{"formula": "nickel tin carbide (Ni3SnC)", "sg": "Pm-3m", "xc": "r2SCAN meta-GGA", "Ni d-band centre (occupied states only) [eV]": -2.60}